Q: What does r2SCAN on r2SCAN+rVV10 geometries give for an S atom (in OS; bonded to O, and to O and Ir of the surface) of reacted SOCl2 (split into ClOS (on Ir and O) and Cl (on Ir)) on Ir(111)-(2×2)-O (θ = 1/4, fcc sites) (adsorbed at a surface density of 0.98 × 10¹⁴ per cm²) (remark: other products may be lower)?
A: The ground-state Bader charge of S is 2.19 e, the QTAIM charge of S in the presence of the core hole, including the hole's charge is 1.58 e and the screening electrons gained by the adsorbate with the core hole (Bader count, which overstates charge transfer) is 1.34.

Q: What does PBEsol on HSE06 geometries give for the complex formed by zirconium substituting for aluminum and a vacancy on the nitrogen sublattice in wurtzite aluminium nitride (charge +1, spin 1/2, about Cs symmetry, nucleus: Al with 4 N at 1.87 to 1.89 Å, 3.18 Å from the atom with the most spin, mean of 2 alike) (remark: the isotropic part lacks core polarization)?
A: The isotropic ²⁷Al HFCC is 6.41 MHz and the ²⁷Al dipolar hyperfine coupling b (A<sub>∥</sub> = a<sub>iso</sub> + 2b) is 0.68 MHz.

Q: What does LAK on r2SCAN geometries give for an In atom (bonded to 6 O; 3.34 Å from the defect) at interstitial H (charge -1; as H on metal; nearest metals Ga at 1.6 Å, In at 2.0 Å, In at 3.3 Å, Ga at 3.4 Å and Ga at 3.5 Å) in amorphous In-Ga oxide (In:Ga = 1:5) (remark: such values missed their lab check, which had only other elements; a learned potential made the glass; usually not the lowest form at this charge)?
A: The ¹¹⁵In NQCC (C_Q) is -136 MHz.

Task: estimate the r2SCAN+rVV10//rev-vdW-DF2 result for the dissociation of adsorbed MoF<sub>6</sub> into adsorbed MoF<sub>5</sub> and F on CH<sub>3</sub>-precovered Mo(110) (3.6 CH<sub>3</sub> per nm²) (supercell area of 1.12 nm²) (remark: the same calculation in rev-vdW-DF2 missed its lab check on clean surfaces' barriers; any barrier to entering the layer is left out; the saddle is mainly another motion than the bond's breaking; further bonds break past the saddle).
Answer: E<sub>TS</sub> relative to the gas-phase reactant -3.07 eV

Task: estimate the DFT-PBEsol result for the complex formed by arsenic substituting for phosphorus and a vacancy on the phosphorus sublattice in zincblende indium(III) phosphide (#216) (in the most stable geometry along its diffusion pathway) (remark: a rival form or path lies close; the same calculation in r2SCAN missed its lab check).
Answer: Ω<sub>rel</sub> for q = -1 with E<sub>F</sub> at the valence-band maximum -22.4 Å³ and relaxation volume of the defect with charge -1, electron chemical potential at the CBM -35.3 Å³

Q: What does r2SCAN on HSE06 geometries give for silver substituting for titanium in tetragonal strontium titanium oxide (#140) (defect charge 0, electron spin 1/2, point symmetry ~C1) (remark: this charge is never the stable one; some of the distortion may be the host's own)?
A: The combined contribution of all silver atoms to the net spin magnetisation is 0.36 electrons, the combined contribution of all oxygen atoms to the net spin magnetisation is 0.58 electrons, the combined contribution of all strontium atoms to the net spin magnetisation is -0.01 electrons and the combined contribution of all titanium atoms to the net spin magnetisation is 0.07 electrons.

Q: What does r2SCAN on HSE06 geometries give for Mo on Si's site in 3C-SiC (F-43m) (3C polytype, charge 0, spin 1, about Td symmetry, nucleus: Si with 4 C at 1.87 to 1.89 Å, 3.12 Å from the atom with the most spin, mean of 12 alike) (remark: the isotropic part lacks core polarization)?
A: The isotropic part of the ²⁹Si hyperfine tensor is -26.4 MHz and the anisotropic part b of the silicon-29 hyperfine interaction (where A∥ = a + 2b) is -1.47 MHz.

Task: estimate the harmonic transition-state theory on RPBE//rev-vdW-DF2 result for the reaction SiHCl3* → SiHCl2* + Cl* on Si-terminated PtSi(011) (axes b < a < c) precovered with 3.8 CH2CHCH2 per nm² (supercell area of 1.58 nm²) (remark: the barrier may be too high, as the path starts above the reactants' lowest state; the layer rearranges into a higher form than its reference, and a lower one may exist; DFT didn't follow the whole path).
Answer: base-10 logarithm of the per-site reverse rate constant in s⁻¹ at 300 °C and unit coverages -12.5 and common logarithm of the reaction probability per surface collision from the gas phase at 300 °C, layer blocking not included -27.2

Task: estimate the binary-encounter-Bethe (BEB) theory on G0W0 levels//ωB97X-D3(BJ) result for gaseous MoOBr2 (name: dibromooxomolybdenum) (remark: not checked against measurements).
Answer: ⟨σ<sub>ion</sub> v⟩ for Maxwellian electrons at kT_e = 2 eV 4.2e-16 m³/s, ⟨σ<sub>ion</sub> v⟩ for Maxwellian electrons at kT_e = 3 eV 3.6e-15 m³/s, ⟨σ<sub>ion</sub> v⟩ for Maxwellian electrons at kT_e = 5 eV 2.3e-14 m³/s and ⟨σ<sub>ion</sub> v⟩ for Maxwellian electrons at kT_e = 10 eV 1.1e-13 m³/s

Q: What does HISS give for N_Si near the SiO<sub>2</sub>/Si(001) interface (1.4 Å into the Si from interface 2, at a site bonded to 4 Si) (remark: one site in one model; the same calculation in HSE06 missed its lab check)?
A: The E<sub>t</sub> − E<sub>v</sub> (+1/0), Si is 0.27 eV and the E<sub>t</sub> − E<sub>v</sub> (0/-1), Si is 1.25 eV.

Task: estimate the DFT-HSE06 result for Cl_i point defect near the interface of a-SiO<sub>2</sub> on a-InGaZnO<sub>4</sub> (distance to interface 2 = 0.1 Å, in a-InGaZnO<sub>4</sub>, CN(O) = 1 at q = +1, CN(In) = 1 and CN(Si) = 1 at q = -1) (remark: one site in one model; a metastable level; the glass itself may hold the carrier; this method missed its lab check).
Answer: E(+1/0) − E<sub>V</sub>, with E<sub>V</sub> of amorphous InGaZnO<sub>4</sub> 1.98 eV, E<sub>C</sub> − E<sub>t</sub> (+1/0, a-InGaZnO<sub>4</sub>) 0.65 eV, E(+1/0) − E<sub>V</sub>, with E<sub>V</sub> of amorphous SiO<sub>2</sub> 3.14 eV, E<sub>C</sub> − E<sub>t</sub> (+1/0, a-SiO<sub>2</sub>) 4.34 eV, E(0/-1) − E<sub>V</sub>, with E<sub>V</sub> of amorphous InGaZnO<sub>4</sub> 0.98 eV and E<sub>C</sub> − E<sub>t</sub> (0/-1, a-InGaZnO<sub>4</sub>) 1.64 eV

Q: What does DFT-r2SCAN give for one boron atom introduced into the amorphous Ta<sub>36</sub>Si<sub>14</sub>N<sub>50</sub> structure (in a single cell, at the most stable site, nearest Ta atoms at 2.15, 2.16, 2.17, 2.17, 2.21, 2.22 Å, bare DFT energy without ZPE) (remark: not checked against measurements; the glass itself settled at a site, which makes this unsure; a most stable site has a host atom moved to another place, and a lower one may have been missed; a learned potential made the glass)?
A: The minimum solution energy over sites, per atom, relative to α-rhombohedral B is -0.59 eV.

Task: estimate the DFT-HSE06 result for iodine substituting for sulfur in 1T-hafnium disulphide (Δμ<sub>i</sub> = 0 for all elements, relative to the elemental phases) (remark: not checked against measurements).
Answer: ΔH<sub>f</sub> (E<sub>F</sub> = E<sub>VBM</sub> + E<sub>g</sub>/2) 0.67 eV, lowest-formation-energy charge state at midgap 1 e, defect formation energy at the valence band maximum (q = +1) -0.26 eV and defect formation energy at the valence band maximum (q = 0) 1.46 eV

Task: estimate the r2SCAN+rVV10 result for the reaction Ti(CH3COO)3* + CH3COOH(g) → Ti(CH3COO)4* + H* (on O) at a top Ti atom (originally bonded to 5 O) on clean anatase TiO<sub>2</sub>(101) (1.55 nm² supercell) (remark: not checked against measurements; a state may be metastable; the last uptake includes an O atom's return to its site).
Answer: ligand-uptake reaction energy -1.10 eV

Task: estimate the DFT-HSE06 result for an As vacancy near the interface of pseudomorphic In0.5Al0.5As on In0.5Ga0.5As(001) (2.2 Å into the In0.5Al0.5As from interface 1, at a site bonded to 2 Al + 2 In) (remark: one site in one model; one charge is only metastable; this method missed its lab check; includes rebonding).
Answer: 1D configuration coordinate offset ΔQ, charge states +3/+1 18.0 amu^½ Å

Task: estimate the DFT-r2SCAN result for the complex formed by niobium substituting for hafnium and scandium substituting for hafnium in monoclinic hafnium dioxide (minimum-energy configuration at every charge state) (remark: not checked against measurements).
Answer: lowest eigenvalue of the elastic dipole tensor in charge state 0 (positive for lattice expansion) -6.1 eV, intermediate principal elastic dipole component, charge 0 (sign convention: positive = expansive) -3.8 eV and largest principal value of the elastic dipole tensor in charge state 0 (positive for lattice expansion) -2.9 eV

Q: What does PBEsol ΔSCF on r2SCAN+rVV10 geometries give for a C atom (in a molecule with no bond to the surface; bonded to 3 H and C; C-C 1.53 Å) of intact adsorbed 2,2,6,6-tetramethyl-3,5-heptanedione (enol) on trimethylsilylated α-cristobalite SiO<sub>2</sub>(101) (2.4 OSiMe3/nm², 2.4 OH/nm²) (adsorbed at a surface density of 0.61 × 10¹⁴ per cm²) (remark: its lab check passed, but had no case like this; one of several forms of this termination)?
A: The binding energy E<sub>b</sub> of the carbon 1s level with respect to the vacuum level of the surface without adsorbates (calibrated to one measured line) is 289.46 eV.

Task: estimate the B3LYP-D4/C-PCM result for the second transition state in the aqueous cleavage of the Si-O bond of SiF3-OTi(OH)3 (a cluster model of a silicate of Ti) by H3PO4 (3 further explicit waters, etchant at 1 mol/L, associative path; at this point: 2 H transfers).
Answer: d(Si–O) for the bond to the leaving group 1.686 Å and abs(ν<sub>imag</sub>) 672 cm^-1

Q: What does DFT-r2SCAN give for rock salt ZnO with S on 4.17% of the anion sites (unstrained Zn<sub>48</sub>O<sub>46</sub>S<sub>2</sub> supercell) (remark: the same calculation in r2SCAN+rVV10 missed its lab check)?
A: The energy difference from the wurtzite phase, E − E<sub>wurtzite</sub> is 247.1 meV per formula unit.

Q: What does PBEsol + defect scattering theory give for the rearranged defect that replaces one Al with Cl in Al<sub>6</sub>Re (#63) (remark: not checked against measurements; only the initial slope, as a whole at.% may add far less; less reliable, as a host atom has left its site)?
A: The Tr(Δρ<sub>0</sub>)/(3c) (c → 0) is 66.8 μΩ cm per at.%.

Q: What does HSE06 on r2SCAN geometries give for an extra Sr atom in amorphous SiBCN with 8% H (charge +2, Fermi level at mid-gap, mean over cells' lowest sites) (remark: not checked against measurements; the glass is a bond-switching model; the guest binds to a flaw of the glass in some cells; the glass settled further in some cells)?
A: The insertion energy relative to an isolated Sr atom is -3.48 eV.

Q: What does binary-encounter-Bethe (BEB) theory on G0W0 levels//ωB97X-D3(BJ) give for gaseous CuCl(NCMe) (name: (acetonitrile)chlorocopper) (remark: not checked against measurements)?
A: The σ<sub>max</sub> (total electron-impact ionization) is 13.3 Å² and the electron energy at the peak of the ionisation cross section is 94 eV.

Task: estimate the DFT-r2SCAN result for an In atom (bonded to 5 O; to 6 O without the defect; 3.02 Å from the defect) at interstitial H (charge -1; as a hydroxyl; nearest metals Zn at 2.3 Å, Zn at 2.4 Å, In at 2.6 Å, Ga at 2.6 Å and Ga at 2.7 Å) in amorphous In-Ga-Zn oxide (In:Ga:Zn = 2:3:1) (remark: not checked against measurements; a learned potential made the glass; metals trap two of the electrons, and in HSE06 such forms are almost never as stable as charge +1; includes a lasting rearrangement of the glass; without the cell's charged background, about 0.2 eV higher per unit of positive charge; with the core hole its sign may differ).
Answer: ΔE<sub>B</sub>(In 1s, initial state) with respect to the pristine-film In average -0.29 eV and In 1s binding energy shift in the initial-state approximation, relative to the same atom without the defect -0.03 eV

Task: estimate the rev-vdW-DF2 result for the reaction TaCp2* → Ta(Cp)* + (Cp)* on N-terminated ε-TaN(10-11) (remark: this method missed its lab check; only an estimate, as no saddle converged).
Answer: E<sub>TS</sub> − E<sub>IS</sub>, with the adsorbed reactant as initial state 1.01 eV

Q: What does r2SCAN with a full core hole give for an O atom (neighbours Ga at 1.88 Å (which has 5 O), Ga at 1.91 Å (5 O), In at 2.20 Å (6 O), In at 2.46 Å (6 O)) in amorphous In-Ga oxide (In:Ga = 2:1) (defect-free, quenched sample 7, 1 eV broadening, energy scale calibrated to ZnO's measured peak) (remark: not checked against measurements; a learned potential made the glass)?
A: The cross section at the 1st of 3 maxima in the O K-edge NEXAFS spectrum is 1.25 Mb, the O K-edge XANES peak height (absolute cross section, 2nd of 3 peaks) is 0.73 Mb and the O K-edge absorption cross section at the 3rd of 3 peaks is 0.64 Mb.

Q: What does r2SCAN+rVV10 on rescaled rev-vdW-DF2 geometries give for W in place of one Ti atom 1.0 Å below the Si-terminated C49-TiSi2(021) surface (axes a < c < b) (remark: the same calculation in rev-vdW-DF2 missed its lab check on pure metals; the real surface would probably be partly covered by its own adatoms)?
A: The W-for-Ti substitution energy vs. solid tungsten and titanium is 1.20 eV and the solute segregation energy (zero at the corresponding site 4.5 Å deep, negative where this site is more stable) is -0.42 eV.

Q: What does DFT-HSE06 give for the complex formed by cadmium substituting for gallium and magnesium substituting for gallium in alpha-gallium(III) nitride (charge 0, spin 1, about Cs symmetry, nucleus: Ga with 4 N at 1.92 to 1.95 Å, 3.82 Å from the atom with the most spin, mean of 2 alike)?
A: The C<sub>Q</sub>(⁶⁹Ga) is -5.14 MHz, the η is 0.58, the N↑ − N↓ in the atom's Voronoi cell is 0.000 electrons, the s contribution to the site's PAW-sphere spin magnetisation is -0.002 electrons and the integrated d spin density inside the atomic PAW sphere is 0.004 electrons.

Task: estimate the r2SCAN+rVV10 result for the etch step Cl2(g) → 2 Cl (each on 4 Ni) (Cl2 breaking its Cl-Cl bond) on bare Ni(100) (0.96 nm² cell) (remark: not checked against measurements).
Answer: E(product) − E(separated reactants) -5.91 eV

Task: estimate the r2SCAN-D4//ωB97X-D3(BJ) result for the gas-phase protolysis Rh(cod)Cp + HBr → Rh(cod)Br + CpH (cod: 1,5-cyclooctadiene) (remark: the same calculation in ωB97M-V missed its lab check on activation energies; the saddle lies below the separated products).
Answer: activation enthalpy at 298 K relative to the separated reactants on the singlet surface 34.2 kJ/mol

Q: What does DFT-HSE06 give for Mg on Al's site next to Y on Al's site in α-Al2O3 (R-3c) (charge 0, spin 1/2, about C1 symmetry, nucleus: Y with 8 O at 2.07 to 3.05 Å, part of the defect, 4.12 Å from the atom with the most spin)?
A: The N↑ − N↓ in the atom's Voronoi cell is 0.012 electrons, the s contribution to the site's PAW-sphere spin magnetisation is 0.002 electrons, the site-projected net spin of p character (PAW sphere) is 0.020 electrons, the integrated d spin density inside the atomic PAW sphere is 0.013 electrons and the f component of the site's PAW-sphere spin magnetisation is 0.004 electrons.

Q: What does ωB97M-V/C-PCM//B3LYP-D4 give for the aqueous cleavage of the B-O bond of [BF3-OSiH3]⁻ (a cluster model of borosilicate glass) by water (helped by H3PO4) (1 M etchant, +3 explicit H2O, direct reaction, no adduct formed) (remark: this method missed its lab check; the change with temperature is unreliable)?
A: The log10 of the pseudo-first-order Eyring rate constant per bond in s⁻¹ at 80 °C and 1 mol/L etchant is -7.0 and the log10 of the pseudo-first-order Eyring rate constant per bond in s⁻¹ at 160 °C and 1 mol/L etchant is -4.8.

Task: estimate the CCSD(T)//ωB97X-D3(BJ) result for the gas-phase dissociation Si(NH2)(OMe)3 → Si(NH2)(OMe)2 + OCH3 (remark: not checked against measurements).
Answer: bond dissociation energy (BDE) at 0 K 5.38 eV